Within AM05, intermetallic TiNi3Al6 [Amm2] (remark: doubtful: it includes the strain energy of another functional's geometry) is found to have an E_mix (ref. Ti2Al3 and Ni2Al3, both I4/mmm) of 63.68 meV atom⁻¹.